Compound  Symmetry  Theory  Remark  Energy of mixing ΔE_mix (reference states: In₂Al₅GaTe₄S₄ and In₂Al₅GaSe₄S₄, both in space group Cm) [meV atom⁻¹]
ordered In₀.₂₅Al₀.₆₂₅Ga₀.₁₂₅Te₀.₃₇₅Se₀.₁₂₅S₀.₅  No. 8  r2SCAN+D4  doubtful: it includes the strain energy of another functional's geometry  5.060
ordered In₀.₂₅Al₀.₆₂₅Ga₀.₁₂₅Te₀.₂₅Se₀.₂₅S₀.₅  No. 8  DFT (LDA)  doubtful: it includes the strain energy of another functional's geometry  0.159